crystal & symmetry & theory & result \\
\hline
InCrSbO$_6$ & P4$_2$nm & r2SCAN+U & number of electrons in occupied 5s states per Sb atom 0.7; band center ε_5s − E$_{VBM}$ of occupied Sb states -8.44 eV; number of electrons in occupied 5p states per Sb atom 1.0; band center ε_5p − E$_{VBM}$ of occupied Sb states -5.04 eV; number of electrons in occupied 2p states per O atom 4.9; band center ε_2p − E$_{VBM}$ of occupied O states -2.90 eV \\
Ti4SbAsN2 & P-6m2 & r2SCAN & number of electrons in occupied 3d states per Ti atom 2.8; Ti 3d-band center vs. E$_F$ (occupied states) -2.67 eV; number of electrons in occupied 5s states per Sb atom 1.6; Sb 5s-band center vs. E$_F$ (occupied states) -10.26 eV; number of electrons in occupied 5p states per Sb atom 3.5; Sb 5p-band center vs. E$_F$ (occupied states) -3.93 eV \\